Computed values

| Formula | Symmetry | Case | Method | Remark | Surface energy [J/m2] |
|---|---|---|---|---|---|
| In2GaPSb2(010) slab | Imm2 | 20.0 Å thick layer | GGA-PBE | - | 0.38 |
| β-GaAlO3(100) slab | - | 17.5 Å thick layer | PET-OMAD-S+D3(BJ) (machine-learned potential) | - | 1.08 |
| D0a MoNi3(100) slab | - | 8.3 Å thick layer | LDA | - | 2.77 |
| CdZnTe2 | R3m | (11-20) surface, 4.5 Å film | GGA-PBE | - | 0.16 |
| ThGeO4 | I41/a | (001) surface, 8.6 Å film | r²SCAN | - | 1.08 |
| Rh-Co-Ni compound RhCo4Ni2 | R3m | (11-20)-oriented surface, 6.4 Å thick layer | GGA-PBE | - | 2.23 |
| Ru-Cu-Al compound RuCuAl4 | P4/nmm | (100)-oriented surface, 10.3 Å thick layer | r2SCAN+SOC | doubtful: it includes the strain energy of another functional's geometry | 1.46 |
| zinc-blende GaN(110) slab | F-43m | 14.6 Å thick layer | Tersoff (force field) | - | 2.04 |
| calcium chromium oxide (CaCrO4) | I4_1/amd | (110)-oriented surface, 7.8 Å thick layer | GGA-PBE | doubtful | 0.40 |
| calcium zinc arsenide (CaZn2As2) | P-3m1 | (10-11)-oriented surface, 9.7 Å thick layer | PET-OMAD-S (machine-learned potential) | - | 0.83 |
| titanium tin oxide (TiSnO4) | I-4m2 | (100)-oriented surface, 5.8 Å thick layer | AM05 | - | 0.65 |
| Bi2TeSe | R-3m | (11-20) surface, 7.0 Å film | PET-OMat-S (machine-learned potential) | - | 0.26 |